Computed values

| crystal | symmetry | system | method | remark | result |
|---|---|---|---|---|---|
| α-cristobalite SiO2(101) with 4.9 single silanols per nm² | - | reaction O-H* + O-SiH3* → (O)2SiH2* + H2 (later ligand exchange; following O-H* + SiH3(NiPr2) → O-SiH3* + HNiPr2; the grafted Si is bonded to one O of the surface), 1.63 nm² cell | r2SCAN+rVV10 | - | highest occupied level of the slab (after the step, with any gaseous product gone, relative to vacuum) -8.04 eV; lowest unoccupied level of the slab (after the step, with any gaseous product gone, relative to vacuum) -1.47 eV; change in the cell's outward dipole (after the step, with any gaseous product gone, from the surface before the step) -0.01 e Å |
| reaction ZrCpCl3* + Al* → ZrCpCl2* + AlCl* on Al-terminated D023-ZrAl3(110) | - | - | harmonic transition-state theory on optB88-vdW//rev-vdW-DF2 | the same calculation in rev-vdW-DF2 missed its lab check on barriers | log10 of the forward rate constant in s⁻¹ (200 °C, per site at unit coverages) 6.7; log10 of the forward rate constant in s⁻¹ (300 °C, per site at unit coverages) 7.7; log10 of the forward rate constant in s⁻¹ (400 °C, per site at unit coverages) 8.5; log10 of the backward rate constant in s⁻¹ (300 °C, per site at unit coverages) 5.9 |
| β-Si3N4(0001) with 6.0 NH2 and 6.0 NH per nm² | - | reaction N-SiH2(NHtBu)* + H → N-SiH(NHtBu)* + H2 (hydrogen abstraction by a radical; following N-H* + SiH2(NHtBu)2 → N-SiH2(NHtBu)* + tBuNH2; the grafted Si is bonded to one NH of the surface), 1.50 nm² cell | HSE06-D3(BJ)//r2SCAN+rVV10 | - | theoretical gap of the thin slab with its surface states (before the step) 4.18 eV; highest occupied level of the slab (before the step, relative to vacuum) -4.97 eV; lowest unoccupied level of the slab (before the step, relative to vacuum) -0.79 eV; theoretical gap of the thin slab with its surface states (at the transition state) 3.37 eV; theoretical gap of the thin slab with its surface states (after the step, with any gaseous product gone) 2.78 eV; highest occupied level of the slab (after the step, with any gaseous product gone, relative to vacuum) -4.44 eV |
| diffusion of the interstitial N along the coincidence interface of Al3Sc(111) with Ta-terminated WC-type TaN(0001) | - | 1:4 coincidence cell, rotation angle 0°, TaN strained by -1.6% and -1.6% | r²SCAN | this method missed its lab check; an idealized interface | migration barrier (along [10-1]) 1.32 eV; migration barrier (along [-12-1]) 1.32 eV; migration barrier in the easiest direction minus the bulk's 0.26 eV; migration barrier in the easiest direction minus the bulk's, plus the segregation energy -0.14 eV |
| clean Si(100)-p(2×2) surface with asymmetric dimers | - | C atom (bonded to 3 H and Pt; C-Pt 2.12 Å; one of 2 alike) of intact adsorbed Pt(MeCp)Me3, surface coverage 0.85 nm⁻² | PBEsol ΔSCF on r2SCAN+rVV10 geometries | its lab check passed, but had no case like this; partly dissociated, with a bond stretched by over 18%; at best metastable, as a reacted form is lower | core-level C 1s binding energy (from the vacuum level of the adsorbate-free surface, calibrated to one measured line) 288.11 eV |
| 4H-SiC | - | nearest-neighbor $\mathrm{O_{i}}$–$\mathrm{Si_{C}}$ pair, 4H polytype, charge +1, spin 1/2, on the quasi-cubic site of C, about C1 symmetry, nucleus: Si with 1 O at 1.63 Å and 3 Si at 2.12 to 2.28 Å, part of the defect and with the most spin | PBEsol on HSE06 geometries | this charge is never the stable one; the isotropic part lacks core polarization | isotropic ²⁹Si hyperfine coupling a -49.5 MHz; axial ²⁹Si hyperfine coupling b (A∥ = a + 2b) -48.0 MHz |
| N vacancy plus H close to the interface between Si$_{3}$N$_{4}$ and a polar face of GaN | - | GaN(0001)/a-Si$_{3}$N$_{4}$, Ga face, interface 1, distance 1.5 Å into a-Si$_{3}$N$_{4}$ | HSE06 | one site in one model; the passivant doesn't stay bonded at the defect; the defect moves or rebonds away from this site; this method missed its lab check | isotropic Ga-69 hyperfine coupling of the atom with the most spin (charge state +1) 1945.4 MHz |
| rhombohedral LaAlO$_{3}$ | R$\bar{3}$c, rhombohedral | $\mathrm{V_{O}}$ defect, μ$_{tot}$(q = +2) = 0 μB, μ$_{tot}$(q = +1) = 1 μB | DD-r2SCAN + one-dimensional multiphonon theory with HSE06 coupling | other routes probably dominate; such values missed their lab check badly, and real capture can be far faster | direct multiphonon capture cross-section at 300 K (electron capture at charge +2) 7e-16 cm² |